First-principles data

neodymium copper tin sulfide (Nd3CuSnS7) (space group P6_3, No. 173) by DFT (r2SCAN) → largest longitudinal e 1.36 C/m², largest longitudinal d 84.8 pC/N, largest shear d 89.6 pC/N, size of hydrostatic d 24.0 pC/N, largest longitudinal g 318 mV m/N, largest thickness coupling k2 20.7 %